Calculated properties

interstitial Re inside the layer in free-standing monolayer 2H-MoS2 by DFT-HSE06 (remark: the same atoms are lower as another defect; a hybrid suits the metal reservoir poorly; not checked against measurements) => formation energy when neutral (from hcp Re) 5.32 eV